According to transition-state theory on r²SCAN+rVV10, the etch step (*N)SiF3 + HF(g) + H2O(g) → *NH + H2O(g) + SiF4(g) (HF breaking the last Si-N back bond, with H2O as the proton's relay; once the site has reacted with 2 HF; the site also has a dative bond to *NH2) on a-Si₃N₄ surface at coverages of 4.3 nm⁻² for NH₂ and 4.3 nm⁻² for NH (attack on the 1.72 Å bond of Si, initially 1.61, 1.61 and 1.63 Å from its three F neighbours and 1.72 and 2.15 Å from its two N neighbours, 1.16 nm² slab cell) (remark: this method missed its lab check on barriers; a higher saddle may lie on the way; its edge-sharing tetrahedra may be unusually reactive; one patch of a glass that a learned potential made; one site of one small amorphous model; the surface is metastable, as it has a lower form) has a decadic logarithm of the barrier-crossing rate constant in s⁻¹ from the adsorbed state at 25 °C of -9.7, a decadic logarithm of the barrier-crossing rate constant in s⁻¹ from the adsorbed state at 250 °C of -0.6 and a decadic logarithm of the barrier-crossing rate constant in s⁻¹ from the adsorbed state at 600 °C of 4.3.